Relaxed structures from a DFT study of Si on Al's site next to Si on Al's site in AlAs (F-43m)

They can include metastable forms and reference structures, such as a clean host or a free molecule. Learned potentials proposed many of the starting structures, and made any amorphous part.

A periodic cell (Al126As128Si2), relaxed in r2SCAN:
256
Lattice="-11.3575 11.3575 11.3575 11.3575 -11.3575 11.3575 11.3575 11.3575 -11.3575" pbc="T T T"
Al 11.356 8.518 -8.52
Al 8.532 11.37 -8.524
As 12.776 7.099 -7.099
As 9.93 9.932 -7.101
As 7.115 12.79 -7.092
Al 11.355 5.682 -5.681
Al 8.511 8.516 -5.684
Al 11.362 11.337 -5.684
Al 5.689 11.366 -5.679
As 7.099 4.262 -4.263
As 12.777 4.263 -4.258
As 4.259 7.099 -4.259
As 9.937 7.101 -4.262
As 7.097 9.937 -4.259
As 12.78 9.931 -4.254
As 4.276 12.79 -4.255
As 9.939 12.763 -4.261
Al 11.356 2.849 -2.84
Al 2.842 5.676 -2.839
Al 8.519 5.683 -2.843
Al 14.199 5.681 -2.835
Al 5.677 8.519 -2.837
Al 11.359 8.516 -2.835
Al 2.85 11.365 -2.838
Al 8.516 11.353 -2.835
Al 5.7 14.22 -2.836
Al 2.843 17.036 -2.84
As 12.779 1.437 -1.41
As 18.459 1.423 -1.416
As 4.271 4.255 -1.427
As 9.94 4.264 -1.42
As 15.622 4.262 -1.416
As 7.102 7.1 -1.423
As 12.782 7.099 -1.413
As 4.256 9.936 -1.416
As 9.935 9.935 -1.415
As 1.42 12.774 -1.417
As 7.096 12.776 -1.417
As 4.258 15.615 -1.415
As 1.419 18.45 -1.421
Al 5.674 0 0.001
Al 11.384 0.011 0.012
Al 17.045 0.007 0.008
Al 2.844 2.832 -0.02
Al 8.524 2.843 -0.003
Al 14.207 2.851 0.012
Al 5.682 5.682 -0.004
Al 11.36 5.682 0.004
Al 2.846 8.505 0.008
Al 8.511 8.519 0.006
Al 0.001 11.351 0.003
Al 5.675 11.354 0.003
Al 2.839 14.192 0.004
Al 8.511 14.199 0.001
Al 0.001 17.031 0.003
Al 5.675 17.034 0.005
Al 2.836 19.87 -0.002
As 12.779 -1.411 1.438
As 18.459 -1.416 1.423
As -1.396 1.423 1.423
As 4.259 1.419 1.42
As 9.939 1.415 1.415
As 15.626 1.427 1.428
As 1.423 4.253 1.376
As 7.106 4.259 1.412
As 12.781 4.265 1.426
As 4.255 7.075 1.42
As 9.938 7.1 1.421
As 1.413 9.922 1.427
As 7.085 9.934 1.431
As 4.251 12.767 1.428
As 9.934 12.778 1.417
As 1.418 15.608 1.427
As 7.091 15.612 1.426
As 4.257 18.453 1.422
As 1.417 21.287 1.411
Al 11.356 -2.84 2.849
Al 2.844 -0.021 2.832
Al 8.524 -0.004 2.843
Al 5.697 2.833 2.833
Al 11.361 2.839 2.84
Al 17.049 2.849 2.85
Al -2.838 5.713 2.849
Al 8.517 5.679 2.838
Al 14.206 5.683 2.846
Al -0.033 8.519 2.842
Al 5.655 8.503 2.841
Al 11.359 8.52 2.839
Al 2.827 11.344 2.846
Al 8.513 11.355 2.839
Al -0.004 14.186 2.847
Al 5.671 14.19 2.844
Al 2.837 17.034 2.842
Al 14.207 0.012 2.851
Al 0.04 2.863 2.863
Al 2.819 5.637 2.854
As 7.099 -4.263 4.262
As 12.777 -4.258 4.263
As 4.272 -1.427 4.255
As 9.94 -1.421 4.265
As 15.622 -1.416 4.262
As 1.423 1.376 4.253
As 7.106 1.411 4.259
As 12.781 1.426 4.265
As -1.446 4.261 4.261
As 4.296 4.252 4.252
As 9.937 4.257 4.257
As 15.627 4.267 4.267
As -4.224 7.124 4.303
As 1.407 7.108 4.252
As 7.1 7.105 4.257
As 12.779 7.1 4.259
As -1.445 9.931 4.27
As 4.222 9.916 4.283
As 9.939 9.94 4.257
As 1.413 12.759 4.278
As 7.087 12.767 4.263
As -1.422 15.618 4.255
As 4.253 15.61 4.263
Si 0.797 4.868 4.869
Al 2.818 2.854 5.637
Al 11.355 -5.681 5.682
Al 2.842 -2.839 5.676
Al 8.519 -2.843 5.683
Al 14.199 -2.836 5.681
Al 5.682 -0.004 5.682
Al 11.36 0.004 5.683
Al -2.838 2.849 5.714
Al 8.517 2.838 5.679
Al 14.206 2.845 5.684
Al -5.659 5.685 5.685
Al 5.697 5.668 5.668
Al 11.359 5.676 5.677
Al 2.808 8.483 5.715
Al 8.521 8.519 5.677
Al -0.034 11.345 5.681
Al 5.665 11.342 5.68
Al -2.845 14.202 5.672
Al 2.833 14.193 5.684
Al 8.512 14.19 5.679
Al 5.674 17.032 5.68
Al -2.78 8.503 5.776
As 12.776 -7.099 7.099
As 4.259 -4.26 7.099
As 9.937 -4.262 7.101
As 7.102 -1.423 7.1
As 12.782 -1.413 7.1
As 4.255 1.42 7.075
As 9.938 1.421 7.101
As -4.224 4.303 7.124
As 1.407 4.252 7.109
As 7.1 4.257 7.105
As 12.779 4.259 7.1
As -7.093 7.1 7.1
As -1.254 7.068 7.068
As 4.271 7.095 7.095
As 9.938 7.095 7.096
As -4.27 9.943 7.1
As 7.098 9.938 7.098
As 12.776 9.936 7.093
As -1.424 12.785 7.1
As 4.237 12.756 7.103
As 9.937 12.775 7.097
As 7.088 15.607 7.098
As 1.354 9.896 7.165
Al 11.356 -8.52 8.518
Al 8.511 -5.684 8.517
Al 5.677 -2.838 8.52
Al 11.359 -2.835 8.517
Al 2.846 0.008 8.505
Al 8.511 0.006 8.519
Al -0.033 2.841 8.519
Al 5.654 2.841 8.504
Al 11.359 2.838 8.52
Al 2.808 5.715 8.484
Al 8.521 5.677 8.519
Al -2.78 5.775 8.504
Al -5.683 8.525 8.526
Si -0.09 8.502 8.502
Al 5.685 8.519 8.519
Al 11.358 8.514 8.515
Al -2.848 11.357 8.499
Al 8.518 11.357 8.52
Al -5.671 14.192 8.513
Al 5.67 14.185 8.522
Al 2.825 11.352 8.552
As 9.93 -7.102 9.932
As 7.097 -4.259 9.937
As 12.78 -4.254 9.931
As 4.256 -1.416 9.936
As 9.935 -1.415 9.935
As 1.413 1.427 9.923
As 7.084 1.431 9.934
As -1.445 4.27 9.931
As 4.222 4.283 9.917
As 9.939 4.257 9.94
As -4.27 7.1 9.943
As 7.098 7.098 9.938
As 1.354 7.165 9.897
As -7.105 9.94 9.94
As -1.389 9.927 9.927
As 4.266 9.942 9.942
As 9.938 9.932 9.933
As -4.248 12.769 9.942
Al 11.362 -5.684 11.337
Al 2.827 2.846 11.344
Al -0.034 5.681 11.345
Al 5.665 5.68 11.343
Al 8.532 -8.524 11.371
Al 5.689 -5.679 11.367
Al 2.85 -2.838 11.365
Al 8.516 -2.836 11.354
Al 0.001 0.003 11.352
Al 5.675 0.003 11.355
Al 8.513 2.838 11.356
Al -2.848 8.498 11.357
Al 8.518 8.52 11.358
Al 2.825 8.551 11.353
Al 11.352 11.355 11.355
As 7.115 -7.092 12.79
As 4.276 -4.255 12.791
As 9.939 -4.261 12.763
As 1.42 -1.417 12.775
As 7.096 -1.417 12.776
As 4.251 1.428 12.767
As 9.934 1.416 12.778
As 1.413 4.278 12.759
As 7.087 4.263 12.768
As -1.424 7.1 12.785
As 4.237 7.103 12.756
As 9.937 7.096 12.775
As -4.248 9.941 12.769
Al 5.7 -2.836 14.22
Al 2.839 0.004 14.193
Al 8.511 0.001 14.199
Al -0.004 2.846 14.187
Al 5.671 2.843 14.19
Al -2.846 5.671 14.203
Al 2.833 5.684 14.193
Al 8.512 5.679 14.19
Al -5.671 8.513 14.192
Al 5.67 8.522 14.186
As 4.258 -1.416 15.615
As 1.418 1.427 15.608
As 7.091 1.425 15.612
As -1.422 4.255 15.618
As 4.253 4.263 15.611
As 7.088 7.097 15.607
Al 2.843 -2.84 17.036
Al 0.001 0.003 17.031
Al 5.675 0.005 17.034
Al 2.837 2.842 17.034
Al 5.674 5.68 17.033
As 4.257 1.422 18.454
Al 2.836 -0.002 19.871
As 1.417 1.411 21.287
